[r²SCAN] Ni9RuAl2 (P4/mmm): states at the Fermi level = 0.72 per eV per atom
[r²SCAN] Sc3GaO (Cmcm): states at the Fermi level = 0.63 per eV per atom
[r²SCAN] Ca3MgAg2 (P4/mmm): states at the Fermi level = 0.80 per eV per atom
[r²SCAN] PdGeBi (C2/m): states at the Fermi level = 0.34 per eV per atom
[r²SCAN] YSc2Fe (P21/m): states at the Fermi level = 0.77 per eV per atom
[r²SCAN] La3Mg3IrPt2 (P-62m): states at the Fermi level = 0.65 per eV per atom
[r²SCAN] Ca2AgIn (Pmma): states at the Fermi level = 0.57 per eV per atom
[r²SCAN] RhO (P42/mmc): states at the Fermi level = 0.60 per eV per atom
[r2SCAN+rVV10] CH5S (Cc): states at the Fermi level = 0.032 per eV per atom
[r²SCAN] Sr2SnSi2 (Cmmm): states at the Fermi level = 0.30 per eV per atom
[r²SCAN] La2IrAgAl (P21/m): states at the Fermi level = 0.74 per eV per atom
[r²SCAN] CaZr2N3 (Immm): states at the Fermi level = 0.47 per eV per atom